## bare β-Si₃N₄ (0001) surface, C atom (bonded to 4 F) of intact adsorbed CF4, coverage 0.67 per nm²
r2SCAN+rVV10 results
remark: the surface is metastable, as it has a lower form; at best metastable, as a reacted form is lower
shortest C–F bond: 1.29 Å
longest C-F bond distance: 1.43 Å
vertical position with respect to the top non-H surface atom prior to adsorption: 2.3 Å